Calculated properties

* Ga2Ge3O15Sc4 (space group No. 9): OFR2 (remark: doubtful: it includes the strain energy of another functional's geometry) mixing energy relative to Sc2GeO5 and Ga2GeO5 in the C2/c structure 15.38 meV/atom